We ran optPBE-vdW on Sc substituting for Y in YPdZn (space group P31m) (1 in 9) and found that its energy of substitution is 0.30 eV.

We ran BLYP on a zinc dopant on an aluminum site (Zn_Al) in LaAg3Al2 intermetallic (space group P6/mmm, no. 191) (1 in every 12 substituted) (remark: doubtful: it includes the strain energy of another functional's geometry) and found that its energy of substitution is 0.11 eV.

We ran r2SCAN meta-GGA on a magnesium dopant on a bismuth site (Mg_Bi) in HfZrBi intermetallic (space group Pnma, no. 62) (1 in every 8 substituted) and found that its energy of substitution is 1.93 eV.

We ran BEEF-vdW on a gallium dopant on a zinc site (Ga_Zn) (site 1 of 2) in Ti12AgZn3 intermetallic (space group P4/mmm, no. 123) (1 in every 6 substituted) (remark: doubtful: it includes the strain energy of another functional's geometry) and found that its energy of substitution is -0.96 eV.

We ran DFT (PBEsol) on an indium dopant on a copper site (In_Cu) (site 1 of 2) in strontium copper oxide SrCu3O4 (space group Cmmm, no. 65) (1 in every 12 substituted) and found that its energy of substitution is -0.64 eV.

We ran PET-OMAD-S (machine-learned potential) on a zirconium dopant on a titanium site (Zr_Ti) (14-fold site) in Ti10Sn7 intermetallic (space group P-31m, no. 162) (1 in every 20 substituted) and found that its energy of substitution is -0.19 eV.

We ran DFT-LDA on Br substituting for S (site 1 of 8) in Hf2ZrNbS8 (space group P3m1) (1 in 32) (remark: doubtful: it includes the strain energy of another functional's geometry) and found that its energy of substitution is -0.03 eV.

We ran N12 on a zirconium dopant on a scandium site (Zr_Sc) (next to 1 As, 3 P and 2 S) in Sc6As2P3S (space group P-1, no. 2) (1 in every 18 substituted) (remark: doubtful: it includes the strain energy of another functional's geometry) and found that its energy of substitution is 0.31 eV.

We ran DFT-LDA on an indium dopant on an aluminum site (In_Al) in molybdenum aluminum carbide Mo3Al2C (space group P4_132, no. 213) (1 in every 8 substituted) (remark: doubtful: it includes the strain energy of another functional's geometry) and found that its energy of substitution is 1.05 eV.

When a tantalum dopant on an arsenic site (Ta_As) (6-fold site) in arsenic selenide (As2Se3) (space group C2/m, no. 12) (1 in every 12 substituted) is calculated with rVV10, the energy of substitution is -0.72 eV.

We ran optPBE-vdW on Ga substituting for Si in MgCu2SiS2Se2 (space group Fmm2) (1 in 4) (remark: doubtful: it includes the strain energy of another functional's geometry) and found that its energy of substitution is -0.10 eV.

When Si substituting for Sb (site 3 of 4) in Sb2S3 (space group P-1) (1 in 16) is calculated with r²SCAN+D3(BJ), the energy of substitution is 0.30 eV.